Relaxed structures from a DFT study of Si on Al's site next to Y on Al's site in AlN (P63mc)

They can include metastable forms and reference structures, such as a clean host or a free molecule. Learned potentials proposed many of the starting structures, and made any amorphous part.

A periodic cell (Al148N150SiY, charge +1), relaxed in r2SCAN:
300
Lattice="15.5355 0 0 -7.7677 13.4541 0 0 0 14.9367" pbc="T T T"
Al 6.215 1.796 0.039
Al -1.555 4.484 -0.001
Al 1.547 4.486 0
Al 10.879 4.487 0.001
Al -3.108 7.174 0
Al -1.554 9.859 0.002
Al -6.217 12.556 0
Al 3.111 12.553 0.002
Al 6.215 12.557 -0.001
N -0.008 1.796 1.894
N 3.081 1.804 1.874
N 9.342 1.795 1.89
N 12.434 1.795 1.894
N -1.556 4.485 1.9
N 1.546 4.487 1.901
N 4.635 4.506 1.871
N 7.79 4.506 1.872
N 10.876 4.484 1.905
N -3.107 7.176 1.902
N -0.003 7.174 1.899
N 3.097 7.183 1.895
N 6.213 7.178 1.899
N 9.328 7.182 1.894
N -4.659 9.86 1.895
N -1.551 9.867 1.913
N 1.552 9.862 1.904
N 4.659 9.865 1.899
N 7.769 9.866 1.899
N -3.101 12.528 1.888
N 0.008 12.526 1.86
N -6.212 12.556 1.903
N 3.101 12.55 1.913
N 6.213 12.556 1.901
N 6.225 1.792 2.009
Al 7.832 0.843 2.429
Al 4.593 0.864 2.447
Al 6.212 3.676 2.441
Al 1.537 0.898 2.485
Al 10.895 0.896 2.484
Al 13.983 0.896 2.487
Al -0.005 3.587 2.488
Al 3.101 3.592 2.479
Al 9.319 3.59 2.478
Al 12.429 3.587 2.487
Al -1.556 6.276 2.487
Al 1.551 6.279 2.487
Al 4.651 6.295 2.484
Al 7.776 6.296 2.484
Al 10.874 6.281 2.487
Al -3.11 8.967 2.487
Al 0.001 8.959 2.487
Al 3.109 8.969 2.486
Al 6.216 8.972 2.488
Al 9.322 8.97 2.487
Al -4.666 11.645 2.485
Al 1.552 11.646 2.466
Al -1.539 11.661 2.459
Al 4.665 11.655 2.487
Al 7.767 11.658 2.488
N 8.007 0.65 4.331
N 4.435 0.773 4.306
N 6.208 3.872 4.297
N 1.498 0.89 4.385
N 10.928 0.885 4.384
N 13.979 0.892 4.387
N -0.006 3.589 4.39
N 3.112 3.587 4.389
N 9.293 3.559 4.39
N 12.423 3.586 4.39
N -1.557 6.278 4.387
N 1.549 6.281 4.39
N 4.632 6.342 4.384
N 7.792 6.336 4.384
N 10.875 6.278 4.39
N -3.094 8.983 4.391
N -0.001 8.962 4.39
N 3.098 8.988 4.388
N 6.213 8.982 4.388
N 9.325 8.975 4.387
N -4.669 11.618 4.387
N 1.498 11.645 4.421
N -1.447 11.72 4.418
N 4.65 11.655 4.388
N 7.763 11.656 4.388
Y 6.221 1.811 4.894
Al -0.023 1.796 4.983
Al 3.028 1.783 4.976
Al 9.406 1.763 4.982
Al 12.452 1.797 4.983
Al -1.558 4.486 4.979
Al 1.548 4.486 4.978
Al 10.869 4.481 4.976
Al 4.631 4.569 4.974
Al 7.782 4.567 4.976
Al -3.104 7.174 4.978
Al -0.006 7.163 4.98
Al 3.089 7.198 4.983
Al 6.213 7.193 4.974
Al 9.335 7.196 4.984
Al -4.666 9.849 4.987
Al 1.548 9.829 4.994
Al -1.538 9.852 4.986
Al 4.662 9.865 4.981
Al 7.769 9.867 4.978
Al -3.154 12.525 4.984
Si 0.063 12.505 4.975
Al -6.221 12.551 4.973
Al 3.123 12.56 4.982
Al 6.213 12.555 4.976
N 0.01 12.553 6.765
N -0.005 1.794 6.883
N 3.105 1.791 6.88
N 9.32 1.784 6.876
N 12.429 1.793 6.882
N -1.557 4.484 6.878
N 1.553 4.484 6.879
N 4.66 4.489 6.879
N 7.763 4.487 6.88
N 10.868 4.48 6.876
N -3.107 7.176 6.877
N -0.003 7.174 6.879
N 3.101 7.18 6.882
N 6.213 7.177 6.878
N 9.324 7.178 6.883
N -4.658 9.863 6.884
N -1.55 9.87 6.876
N 1.55 9.861 6.883
N 4.658 9.866 6.88
N 7.769 9.866 6.879
N -6.211 12.556 6.876
N -3.103 12.558 6.877
N 3.104 12.555 6.875
N 6.213 12.557 6.877
N 6.214 1.793 7.091
Al 1.546 0.896 7.474
Al 4.635 0.89 7.531
Al 7.787 0.899 7.521
Al 10.884 0.896 7.479
Al 13.982 0.895 7.474
Al -0.003 3.588 7.47
Al 3.106 3.588 7.473
Al 6.211 3.618 7.532
Al 9.316 3.589 7.472
Al 12.427 3.588 7.47
Al -1.556 6.276 7.471
Al 1.551 6.276 7.471
Al 4.658 6.286 7.474
Al 7.768 6.286 7.474
Al 10.874 6.277 7.469
Al -3.109 8.965 7.472
Al -0.001 8.959 7.477
Al 3.111 8.966 7.477
Al 6.216 8.97 7.469
Al 9.32 8.97 7.475
Al 1.573 11.644 7.467
Al -4.666 11.655 7.475
Al -1.563 11.653 7.463
Al 4.667 11.657 7.47
Al 7.768 11.659 7.467
N 1.55 0.897 9.373
N 4.64 0.885 9.413
N 7.788 0.872 9.398
N 10.876 0.896 9.372
N 13.98 0.895 9.371
N -0.002 3.588 9.368
N 3.109 3.586 9.376
N 6.214 3.609 9.415
N 9.316 3.582 9.373
N 12.426 3.587 9.368
N -1.555 6.278 9.368
N 1.551 6.279 9.369
N 4.658 6.282 9.372
N 7.769 6.28 9.373
N 10.875 6.277 9.367
N -3.104 8.971 9.368
N -0.001 8.968 9.369
N 3.106 8.972 9.371
N 6.214 8.971 9.368
N 9.322 8.971 9.371
N -4.658 11.658 9.371
N -1.542 11.668 9.356
N 1.545 11.662 9.356
N 4.658 11.66 9.367
N 7.768 11.66 9.366
Al 6.213 1.793 9.948
Al -0.003 1.794 9.959
Al 3.096 1.795 9.981
Al 9.331 1.792 9.979
Al 12.431 1.795 9.961
Al -1.555 4.484 9.959
Al 1.551 4.485 9.958
Al 4.654 4.493 9.981
Al 7.772 4.493 9.981
Al 10.875 4.484 9.959
Al -3.107 7.174 9.96
Al -0.002 7.172 9.961
Al 3.104 7.176 9.961
Al 6.214 7.178 9.96
Al 9.323 7.177 9.959
Al -4.661 9.864 9.961
Al -1.552 9.864 9.957
Al 1.552 9.862 9.959
Al 4.662 9.866 9.961
Al 7.767 9.867 9.959
Al 0.005 12.548 9.992
Al -6.216 12.556 9.96
Al -3.11 12.55 9.977
Al 3.108 12.556 9.959
Al 6.215 12.556 9.96
N -0.002 1.794 11.857
N 3.105 1.793 11.877
N 6.216 1.792 11.861
N 9.322 1.792 11.874
N 12.427 1.793 11.859
N -1.555 4.485 11.857
N 1.549 4.486 11.856
N 4.658 4.487 11.876
N 7.77 4.486 11.877
N 10.876 4.485 11.856
N -3.107 7.176 11.858
N -0.002 7.176 11.859
N 3.104 7.177 11.858
N 6.214 7.178 11.857
N 9.323 7.176 11.857
N -4.659 9.865 11.858
N -1.553 9.866 11.854
N 1.552 9.867 11.856
N 4.66 9.867 11.859
N 7.767 9.867 11.857
N -6.215 12.555 11.858
N -3.105 12.553 11.873
N 0.001 12.553 11.881
N 3.106 12.554 11.856
N 6.213 12.556 11.858
Al 1.547 0.894 12.449
Al 13.982 0.896 12.446
Al -0.002 3.588 12.446
Al 3.099 3.591 12.45
Al 12.428 3.588 12.447
Al -1.555 6.277 12.448
Al 1.552 6.278 12.447
Al 4.66 6.285 12.448
Al 7.768 6.286 12.448
Al 10.875 6.279 12.447
Al -3.107 8.967 12.447
Al -0.001 8.968 12.447
Al 3.107 8.969 12.446
Al 6.215 8.971 12.447
Al 9.321 8.97 12.445
Al -4.665 11.657 12.449
Al 4.662 11.659 12.449
Al 7.767 11.659 12.448
Al 4.665 0.899 12.457
Al 7.764 0.901 12.46
Al 10.879 0.893 12.45
Al 6.213 3.584 12.455
Al 9.327 3.591 12.451
Al -1.556 11.651 12.454
Al 1.561 11.654 12.452
N 1.547 0.892 14.344
N 10.879 0.891 14.35
N 13.981 0.895 14.345
N -0.003 3.588 14.346
N 3.098 3.592 14.342
N 9.328 3.588 14.346
N 12.428 3.587 14.347
N -1.555 6.278 14.348
N 1.551 6.279 14.346
N 4.66 6.288 14.343
N 7.768 6.287 14.343
N 10.876 6.278 14.347
N -3.105 8.968 14.349
N 3.106 8.971 14.346
N 6.214 8.972 14.347
N 9.321 8.971 14.344
N -1.554 11.65 14.346
N -4.664 11.658 14.347
N 1.562 11.654 14.347
N 7.767 11.66 14.348
N 4.667 0.898 14.373
N 7.764 0.9 14.372
N 6.213 3.582 14.37
N -0.001 8.969 14.35
N 4.661 11.66 14.35
Al -0.004 1.795 14.933
Al 3.093 1.8 14.921
Al 9.334 1.799 14.926
Al 12.433 1.794 14.932
Al 4.647 4.495 14.919
Al 7.778 4.496 14.919
Al -0.002 7.172 14.935
Al 3.104 7.177 14.932
Al 6.214 7.179 14.935
Al 9.323 7.179 14.933
Al -4.662 9.863 14.933
Al 1.555 9.86 14.934
Al 4.662 9.865 14.934
Al 7.768 9.866 14.935
Al -3.109 12.544 14.925
Al 0.003 12.543 14.906

A periodic cell (Al148N150SiY, net moment 1 μB), relaxed in r2SCAN:
300
Lattice="15.5355 0 0 -7.7677 13.4541 0 0 0 14.9367" pbc="T T T"
Al 6.218 1.791 0.002
Al 9.322 1.794 0.003
Al 12.426 1.796 0.005
Al 1.557 4.484 0.031
Al 7.772 4.485 -0.001
Al 10.873 4.485 0
Al 6.218 7.178 0
Al 9.319 7.176 -0.001
Al -4.664 9.868 -0.001
Al -1.554 9.865 0.006
Al 1.548 9.865 0.009
Al 7.766 9.868 -0.001
Al -6.216 12.554 0.001
Al -3.106 12.553 0.001
Al -0.001 12.556 0.004
Al 3.106 12.557 0.005
N -0.026 7.189 1.841
N -0.002 1.761 1.859
N 3.114 1.764 1.872
N 6.218 1.79 1.902
N 9.322 1.794 1.902
N 12.429 1.802 1.907
N -1.577 4.508 1.868
N 4.69 4.493 1.871
N 7.778 4.487 1.896
N 10.873 4.489 1.898
N -3.125 7.186 1.886
N 3.138 7.197 1.86
N 6.219 7.178 1.901
N 9.318 7.178 1.899
N -4.666 9.868 1.898
N -1.552 9.857 1.912
N 1.539 9.853 1.92
N 4.665 9.873 1.894
N 7.766 9.867 1.899
N -3.103 12.543 1.899
N -6.215 12.551 1.9
N -0.001 12.553 1.904
N 3.103 12.555 1.906
N 6.211 12.551 1.894
N 1.559 4.495 1.984
Al -0.061 3.546 2.431
Al -1.564 6.3 2.444
Al 1.553 6.367 2.402
Al 1.554 0.894 2.48
Al 4.669 0.882 2.49
Al 7.772 0.893 2.493
Al 10.876 0.899 2.494
Al 13.978 0.888 2.488
Al 3.174 3.549 2.458
Al 6.231 3.586 2.489
Al 9.327 3.589 2.491
Al 12.427 3.6 2.505
Al 4.664 6.277 2.474
Al 7.769 6.278 2.488
Al 10.869 6.28 2.486
Al -0.013 8.942 2.509
Al -3.117 8.973 2.489
Al 3.116 8.981 2.488
Al 6.214 8.972 2.488
Al 9.317 8.971 2.487
Al -4.662 11.659 2.49
Al -1.551 11.651 2.494
Al 1.549 11.655 2.496
Al 4.661 11.662 2.49
Al 7.765 11.66 2.489
N -0.226 3.424 4.269
N 3.344 3.449 4.306
N 1.53 6.652 4.253
N 4.701 0.839 4.388
N 13.949 0.849 4.386
N 1.558 0.897 4.388
N 7.78 0.886 4.392
N 10.874 0.897 4.393
N 6.279 3.581 4.387
N 9.335 3.589 4.391
N 12.418 3.623 4.404
N 4.642 6.273 4.385
N 7.767 6.28 4.391
N 10.873 6.288 4.389
N -1.542 6.376 4.357
N -3.129 8.986 4.39
N 3.137 9.033 4.386
N 6.213 8.969 4.391
N 9.315 8.971 4.388
N -1.539 11.628 4.394
N 1.542 11.639 4.395
N -4.663 11.659 4.391
N 4.658 11.664 4.389
N 7.766 11.657 4.392
N -0.041 8.861 4.45
Y 1.509 4.536 4.904
Al -0.045 1.735 4.969
Al 3.161 1.742 4.973
Al 6.228 1.784 4.975
Al 9.326 1.795 4.98
Al 12.431 1.81 4.974
Al -1.527 4.525 5.001
Al 4.729 4.457 4.974
Al 7.796 4.486 4.984
Al 10.874 4.493 4.986
Si -0.003 7.075 5.016
Al -3.13 7.207 4.974
Al 6.211 7.174 4.976
Al 9.317 7.181 4.979
Al 3.136 7.267 4.966
Al -1.571 9.845 4.995
Al 1.544 9.842 4.983
Al -4.676 9.873 4.982
Al 4.677 9.891 4.986
Al 7.766 9.865 4.98
Al -3.093 12.524 4.983
Al 0 12.549 4.983
Al 6.204 12.541 4.985
Al -6.215 12.556 4.979
Al 3.103 12.553 4.977
N -0.01 7.213 6.832
N -0.005 1.798 6.878
N 3.114 1.788 6.882
N 6.216 1.792 6.88
N 9.321 1.796 6.881
N 12.427 1.797 6.88
N -1.568 4.488 6.91
N 4.666 4.48 6.881
N 7.772 4.488 6.884
N 10.868 4.491 6.887
N -3.108 7.18 6.874
N 3.092 7.176 6.868
N 6.206 7.174 6.877
N 9.317 7.179 6.879
N -4.668 9.868 6.882
N -1.567 9.874 6.889
N 1.551 9.869 6.881
N 4.66 9.868 6.886
N 7.764 9.866 6.88
N -6.217 12.56 6.881
N -3.108 12.551 6.883
N -0.002 12.556 6.883
N 3.106 12.557 6.878
N 6.212 12.554 6.885
N 1.565 4.474 7.125
Al 1.552 0.903 7.47
Al 4.665 0.891 7.472
Al 7.77 0.897 7.47
Al 10.875 0.898 7.466
Al 13.978 0.897 7.471
Al -0.021 3.582 7.53
Al 3.134 3.568 7.529
Al 6.222 3.586 7.472
Al 9.321 3.588 7.473
Al 12.417 3.588 7.476
Al -1.562 6.278 7.473
Al 1.546 6.291 7.52
Al 4.652 6.273 7.467
Al 7.764 6.28 7.468
Al 10.87 6.281 7.469
Al -3.116 8.974 7.475
Al -0.009 9.002 7.473
Al 3.105 8.974 7.473
Al 6.212 8.969 7.47
Al 9.316 8.971 7.471
Al -4.665 11.662 7.471
Al -1.557 11.666 7.476
Al 1.554 11.665 7.468
Al 4.658 11.663 7.474
Al 7.766 11.661 7.47
N 1.552 0.9 9.375
N 4.663 0.892 9.373
N 7.769 0.896 9.37
N 10.873 0.896 9.367
N 13.979 0.895 9.372
N -0.025 3.575 9.418
N 3.134 3.573 9.419
N 6.219 3.588 9.373
N 9.32 3.587 9.371
N 12.419 3.589 9.378
N -1.549 6.289 9.371
N 1.543 6.313 9.404
N 4.653 6.278 9.371
N 7.765 6.28 9.367
N 10.873 6.282 9.368
N -3.112 8.973 9.371
N -0.004 8.975 9.37
N 3.107 8.973 9.371
N 6.212 8.97 9.368
N 9.318 8.971 9.369
N -4.662 11.661 9.37
N -1.553 11.662 9.373
N 1.553 11.662 9.368
N 4.657 11.662 9.372
N 7.766 11.66 9.369
Al 1.554 4.484 9.932
Al -0.006 1.786 9.978
Al 3.112 1.784 9.978
Al 6.216 1.793 9.96
Al 9.321 1.794 9.959
Al 12.424 1.794 9.959
Al -1.566 4.487 9.972
Al 4.672 4.484 9.977
Al 7.77 4.486 9.959
Al 10.869 4.487 9.959
Al -3.112 7.181 9.958
Al -0.007 7.191 9.985
Al 3.108 7.185 9.975
Al 6.212 7.177 9.955
Al 9.318 7.178 9.958
Al -4.666 9.869 9.96
Al -1.559 9.872 9.96
Al 1.553 9.872 9.959
Al 4.661 9.869 9.959
Al 7.765 9.867 9.959
Al -6.217 12.557 9.957
Al -3.108 12.555 9.961
Al 0 12.558 9.961
Al 3.105 12.56 9.96
Al 6.212 12.556 9.958
N -0.002 1.79 11.875
N 3.109 1.788 11.874
N 6.216 1.792 11.858
N 9.321 1.793 11.859
N 12.424 1.793 11.857
N -1.56 4.489 11.869
N 1.554 4.487 11.852
N 4.666 4.486 11.873
N 7.769 4.486 11.857
N 10.871 4.487 11.857
N -3.113 7.18 11.854
N -0.004 7.181 11.877
N 3.109 7.18 11.871
N 6.216 7.178 11.853
N 9.318 7.178 11.856
N -4.664 9.867 11.858
N -1.557 9.869 11.856
N 1.552 9.87 11.855
N 4.66 9.868 11.857
N 7.766 9.867 11.857
N -6.216 12.553 11.855
N -3.107 12.555 11.86
N 0 12.556 11.861
N 3.104 12.558 11.86
N 6.212 12.556 11.857
Al 1.554 0.89 12.448
Al 13.975 0.894 12.448
Al 0.004 3.593 12.447
Al 3.103 3.59 12.448
Al 6.22 3.585 12.449
Al 9.321 3.588 12.448
Al 12.421 3.586 12.445
Al -1.564 6.283 12.445
Al 1.554 6.273 12.449
Al 4.667 6.282 12.446
Al 7.767 6.279 12.446
Al 10.87 6.28 12.445
Al -3.11 8.974 12.446
Al -0.002 8.981 12.447
Al 3.105 8.978 12.448
Al 6.213 8.97 12.446
Al 9.318 8.97 12.447
Al -4.663 11.66 12.448
Al 4.659 11.662 12.447
Al 7.766 11.66 12.446
Al 4.666 0.893 12.45
Al 7.769 0.896 12.45
Al 10.873 0.897 12.452
Al -1.554 11.66 12.451
Al 1.553 11.661 12.453
N 1.555 0.887 14.337
N 4.669 0.891 14.345
N 7.77 0.894 14.35
N 13.972 0.894 14.341
N 6.223 3.582 14.343
N 9.322 3.586 14.346
N 12.422 3.585 14.34
N -1.567 6.285 14.333
N 4.67 6.282 14.336
N 7.768 6.279 14.345
N 10.869 6.279 14.342
N -3.109 8.975 14.345
N -0.002 8.981 14.338
N 3.103 8.981 14.344
N 6.213 8.97 14.345
N 9.319 8.97 14.346
N -4.661 11.66 14.346
N 4.658 11.662 14.345
N 7.766 11.66 14.345
N 10.874 0.896 14.352
N 0.004 3.593 14.36
N 3.104 3.589 14.36
N 1.556 6.275 14.359
N -1.552 11.657 14.351
N 1.553 11.658 14.355
Al -0.001 1.779 14.913
Al 3.109 1.781 14.921
Al -1.567 4.492 14.916
Al 4.673 4.488 14.92
Al -3.119 7.181 14.926
Al -0.013 7.185 14.898
Al 3.123 7.185 14.911
Al 4.661 9.871 14.934
Al 6.212 12.556 14.935

A periodic cell (Al148N150SiY, charge -1), relaxed in r2SCAN:
300
Lattice="15.5355 0 0 -7.7677 13.4541 0 0 0 14.9367" pbc="T T T"
Al 6.22 1.79 0.004
Al 9.324 1.794 0.007
Al 12.428 1.8 0.01
Al 1.557 4.484 0.027
Al 7.774 4.485 0.002
Al 10.878 4.486 0.005
Al 6.216 7.177 0.001
Al 9.318 7.177 0.001
Al -4.662 9.868 0
Al -1.551 9.863 0.009
Al 1.546 9.863 0.013
Al 4.658 9.869 -0.001
Al 7.765 9.868 0.001
Al -6.215 12.554 0.002
Al -3.103 12.551 0.003
Al 0.001 12.554 0.007
Al 3.105 12.557 0.008
Al 6.211 12.556 0
N 0 1.755 1.85
N -0.025 7.189 1.833
N 3.117 1.76 1.867
N 6.222 1.79 1.903
N 9.326 1.796 1.905
N 12.434 1.808 1.911
N -1.571 4.512 1.858
N 4.697 4.494 1.866
N 7.783 4.487 1.898
N 10.881 4.491 1.902
N -3.14 7.196 1.863
N 3.141 7.195 1.852
N 6.219 7.179 1.901
N 9.314 7.18 1.898
N -4.669 9.871 1.896
N -1.553 9.856 1.905
N 1.543 9.854 1.913
N 4.663 9.872 1.894
N 7.764 9.868 1.899
N -3.101 12.543 1.898
N -6.215 12.55 1.9
N 0.001 12.553 1.904
N 3.105 12.558 1.907
N 6.211 12.551 1.895
N 1.564 4.487 1.969
Al -0.058 3.545 2.427
Al -1.575 6.315 2.434
Al 1.552 6.363 2.41
Al 1.555 0.895 2.479
Al 4.672 0.881 2.491
Al 7.776 0.891 2.496
Al 10.882 0.902 2.5
Al 13.981 0.89 2.492
Al 3.178 3.549 2.454
Al 6.233 3.586 2.492
Al 9.335 3.591 2.497
Al 12.445 3.611 2.526
Al 4.661 6.278 2.476
Al 7.769 6.279 2.491
Al 10.87 6.286 2.488
Al -3.115 8.975 2.492
Al 3.11 8.977 2.493
Al 6.211 8.972 2.49
Al 9.318 8.973 2.489
Al -1.548 11.644 2.499
Al 1.551 11.649 2.502
Al -4.66 11.66 2.491
Al 4.66 11.66 2.493
Al 7.765 11.661 2.491
Al -0.01 8.935 2.553
N -0.222 3.387 4.249
N 1.556 6.635 4.239
N 3.378 3.434 4.289
N -1.632 6.414 4.305
N 4.708 0.835 4.388
N 13.948 0.84 4.389
N 1.564 0.892 4.388
N 7.786 0.888 4.394
N 10.884 0.904 4.397
N 6.292 3.581 4.389
N 9.347 3.593 4.395
N 12.447 3.636 4.42
N 4.649 6.273 4.386
N 7.764 6.282 4.392
N 10.856 6.295 4.39
N -0.03 8.913 4.438
N -3.141 9.007 4.39
N 3.14 9.033 4.389
N 6.213 8.971 4.392
N 9.311 8.975 4.39
N -1.543 11.638 4.395
N 1.553 11.649 4.398
N -4.666 11.664 4.392
N 4.659 11.662 4.391
N 7.766 11.657 4.393
Y 1.507 4.499 4.919
Al -0.045 1.725 4.967
Al 3.17 1.74 4.968
Al 6.232 1.784 4.973
Al 9.333 1.798 4.98
Al 12.444 1.828 4.976
Al 4.736 4.457 4.969
Al 7.806 4.488 4.984
Al 10.897 4.5 4.987
Al -1.436 4.59 5.023
Al -3.148 7.227 4.972
Al 6.208 7.175 4.977
Al 9.311 7.184 4.98
Al 3.125 7.261 4.96
Al -1.546 9.832 4.983
Al 1.521 9.827 4.974
Al -4.678 9.881 4.984
Al 4.67 9.888 4.987
Al 7.764 9.866 4.981
Al -3.09 12.522 4.983
Al 0.003 12.544 4.979
Al 6.202 12.538 4.987
Al -6.214 12.557 4.98
Al 3.105 12.556 4.977
Si -0.021 6.746 5.099
N -0.005 1.795 6.88
N 3.117 1.785 6.881
N 6.218 1.792 6.88
N 9.322 1.796 6.883
N 12.425 1.793 6.885
N 4.669 4.477 6.881
N 7.773 4.489 6.885
N 10.863 4.492 6.891
N -3.115 7.182 6.88
N -0.024 7.215 6.888
N 3.087 7.17 6.871
N 6.204 7.174 6.88
N 9.312 7.181 6.882
N -4.674 9.871 6.885
N -1.574 9.879 6.89
N 1.555 9.872 6.884
N 4.66 9.867 6.888
N 7.761 9.867 6.882
N -6.219 12.56 6.883
N -3.11 12.552 6.885
N -0.002 12.557 6.883
N 3.108 12.558 6.88
N 6.211 12.552 6.889
N -1.585 4.476 6.952
N 1.572 4.458 7.153
Al 1.553 0.905 7.468
Al 4.667 0.889 7.47
Al 7.771 0.895 7.468
Al 10.875 0.896 7.465
Al 13.977 0.898 7.471
Al -0.028 3.584 7.536
Al 3.14 3.563 7.536
Al 6.223 3.586 7.47
Al 9.321 3.589 7.473
Al 12.409 3.583 7.481
Al -1.568 6.272 7.492
Al 1.531 6.282 7.52
Al 4.646 6.272 7.463
Al 7.762 6.28 7.469
Al 10.869 6.282 7.47
Al -3.115 8.975 7.471
Al -0.012 9.002 7.453
Al 3.099 8.97 7.467
Al 6.209 8.968 7.47
Al 9.314 8.972 7.471
Al -4.665 11.663 7.471
Al -1.557 11.663 7.47
Al 1.555 11.662 7.463
Al 4.656 11.66 7.474
Al 7.765 11.661 7.471
N 1.553 0.9 9.376
N 4.665 0.891 9.373
N 7.769 0.896 9.37
N 10.871 0.894 9.369
N 13.977 0.893 9.375
N -0.027 3.57 9.427
N 3.141 3.567 9.426
N 6.22 3.587 9.372
N 9.317 3.586 9.373
N 12.409 3.583 9.388
N -1.56 6.287 9.389
N 1.544 6.309 9.411
N 4.653 6.276 9.371
N 7.763 6.279 9.369
N 10.868 6.282 9.371
N -3.115 8.974 9.371
N -0.006 8.981 9.367
N 3.107 8.971 9.369
N 6.212 8.969 9.369
N 9.315 8.971 9.371
N -4.663 11.662 9.371
N -1.554 11.665 9.371
N 1.553 11.664 9.366
N 4.656 11.66 9.373
N 7.765 11.659 9.371
Al 1.554 4.481 9.925
Al -0.007 1.784 9.979
Al 3.114 1.781 9.98
Al 6.217 1.792 9.959
Al 9.321 1.793 9.96
Al 12.422 1.791 9.962
Al -1.572 4.483 9.97
Al 4.674 4.484 9.978
Al 7.769 4.485 9.959
Al 10.866 4.486 9.961
Al -3.117 7.182 9.96
Al -0.01 7.193 9.975
Al 3.106 7.183 9.971
Al 6.21 7.176 9.954
Al 9.315 7.178 9.957
Al -4.667 9.869 9.958
Al -1.558 9.872 9.953
Al 1.55 9.87 9.951
Al 4.658 9.867 9.957
Al 7.763 9.867 9.959
Al -6.217 12.557 9.956
Al -3.106 12.554 9.959
Al 0 12.557 9.958
Al 3.103 12.558 9.96
Al 6.21 12.555 9.958
N 1.556 4.484 11.848
N -0.003 1.786 11.875
N 3.11 1.785 11.875
N 6.218 1.791 11.858
N 9.321 1.793 11.861
N 12.424 1.79 11.859
N -1.562 4.487 11.869
N 4.669 4.486 11.873
N 7.77 4.486 11.858
N 10.868 4.487 11.858
N -3.119 7.182 11.856
N -0.005 7.182 11.87
N 3.11 7.18 11.868
N 6.216 7.178 11.852
N 9.315 7.179 11.855
N -4.667 9.869 11.856
N -1.558 9.87 11.851
N 1.553 9.871 11.85
N 4.66 9.868 11.856
N 7.764 9.867 11.858
N -6.217 12.552 11.854
N -3.107 12.554 11.858
N 0 12.557 11.86
N 3.104 12.558 11.86
N 6.211 12.554 11.857
Al 1.554 0.888 12.447
Al 13.974 0.893 12.449
Al 0.004 3.592 12.442
Al 3.103 3.589 12.445
Al 6.221 3.584 12.45
Al 12.421 3.586 12.445
Al -1.564 6.284 12.438
Al 1.552 6.272 12.442
Al 4.666 6.282 12.444
Al 7.766 6.28 12.447
Al 10.867 6.279 12.444
Al -3.11 8.976 12.443
Al -0.002 8.98 12.441
Al 3.103 8.977 12.445
Al 6.212 8.97 12.446
Al 9.318 8.971 12.447
Al -4.662 11.66 12.447
Al -1.553 11.659 12.45
Al 4.658 11.66 12.448
Al 7.765 11.66 12.447
Al 4.667 0.892 12.451
Al 7.77 0.895 12.451
Al 10.874 0.896 12.455
Al 9.321 3.587 12.451
Al 1.553 11.659 12.452
N 1.557 0.886 14.334
N 4.672 0.89 14.344
N 13.971 0.893 14.34
N 6.226 3.581 14.343
N 9.324 3.586 14.349
N 12.422 3.585 14.338
N -1.568 6.287 14.325
N 1.556 6.274 14.348
N 4.672 6.281 14.332
N 7.767 6.279 14.345
N 10.864 6.277 14.338
N -3.11 8.98 14.337
N -0.001 8.982 14.329
N 3.103 8.98 14.338
N 6.213 8.97 14.345
N 9.318 8.971 14.345
N -4.661 11.661 14.345
N -1.551 11.657 14.348
N 4.658 11.661 14.346
N 7.766 11.66 14.345
N 7.773 0.894 14.351
N 10.876 0.897 14.354
N 0.005 3.591 14.352
N 3.107 3.588 14.355
N 1.554 11.658 14.352
Al -0.001 1.779 14.909
Al 3.111 1.78 14.919
Al -1.564 4.495 14.913
Al 4.675 4.488 14.918
Al -3.122 7.185 14.916
Al -0.012 7.187 14.9
Al 3.12 7.184 14.908
